Calculated properties

solid Co(C15H26P)(CO) (C15H26P has SMILES CCP(CC)CC[c-]1c(C)c(C)c(C)c1C), crystalline molecular solid of P212121 symmetry, 4 formula units per primitive unit cell
functional: rev-vdW-DF2
mean Co–C bond distance: 2.016 angstrom
mean Co–P bond distance: 2.113 angstrom
smallest intermolecular O–H separation: 2.45 angstrom
shortest intermolecular H···H distance: 2.19 angstrom
smallest intermolecular C–H separation: 2.78 angstrom